Computed values

| crystal | symmetry | theory | result |
|---|---|---|---|
| hexagonal LuSF | P63/mmc, no. 194 | PBE | magnetic moment per atom 0.00 μB/atom |
| monoclinic Ga5Ni7Tb6 | Cm, no. 8 | PBE | bulk modulus 92 GPa |